DFT results

Calculations on Si on Hf's site next to Y on Hf's site in HfO2 [Pca21] (charge 0, spin 1/2, about C1 symmetry, nucleus: Hf with 7 O at 1.99 to 2.24 Å, 1.99 Å from the atom with the most spin) with DFT-HSE06 (remark: a lower, rearranged state exists; the electron may be partly the host's own; the isotropic part lacks core polarization) yield a principal ¹⁷⁷Hf hyperfine value (smallest in size) of -22.4 MHz, a principal ¹⁷⁷Hf hyperfine value (middle in size) of -23.8 MHz and a principal ¹⁷⁷Hf hyperfine value (largest in size) of -25.1 MHz.